DFT results

| Compound | Space group | Functional | Enthalpy of formation [eV per atom] |
|---|---|---|---|
| luzonite Ga3AlAs4 | P-43m | r2SCAN+rVV10 | -0.48 |